Computed values

TiN [Fm-3m], in tension along [110], other stresses relaxed by DFT (r2SCAN) (remark: past the first instability in r2SCAN) → bond distance r_Ti–N (bond with the largest elongation, ε_tensile = 15%) 2.248 Å, bond distance r_Ti–N (bond with the largest elongation, ε_tensile = 17.5%) 2.275 Å, bond distance r_Ti–N (bond with the largest elongation, ε_tensile = 20%) 2.301 Å, bond distance r_Ti–N (bond with the largest elongation, ε_tensile = 22.5%) 2.326 Å, bond distance r_Ti–N (bond with the largest elongation, ε_tensile = 25%) 2.354 Å, bond distance r_Ti–N (bond with the largest elongation, ε_tensile = 27.5%) 2.382 Å